Compound  Space group  Functional  Result
ZnAuHf4N2  No. 187  DFT-r2SCAN  imaginary part of the interband dielectric function at 0.5 eV 40; imaginary part of the interband dielectric function at 0.75 eV 29; imaginary part of the interband dielectric function at 1 eV 32; imaginary part of the interband dielectric function at 1.25 eV 32; imaginary part of the interband dielectric function at 1.5 eV 23; imaginary part of the interband dielectric function at 2 eV 17
Al2Cu5Pt  No. 55  DFT-r2SCAN  imaginary part of the interband dielectric function at 3 eV 10; imaginary part of the interband dielectric function at 5 eV 6.4
Y2NS  R3m  DFT-r2SCAN  imaginary part of the interband dielectric function at 0.5 eV 0.00; imaginary part of the interband dielectric function at 0.75 eV 0.00; imaginary part of the interband dielectric function at 1 eV 0.02; imaginary part of the interband dielectric function at 1.25 eV 3.5; imaginary part of the interband dielectric function at 1.5 eV 8.1; imaginary part of the interband dielectric function at 2 eV 6.9
InRh2Mg  No. 225  DFT-r2SCAN  imaginary part of the interband dielectric function at 0.5 eV 15; imaginary part of the interband dielectric function at 0.75 eV 18; imaginary part of the interband dielectric function at 1 eV 18; imaginary part of the interband dielectric function at 1.25 eV 19; imaginary part of the interband dielectric function at 1.5 eV 20; imaginary part of the interband dielectric function at 2 eV 17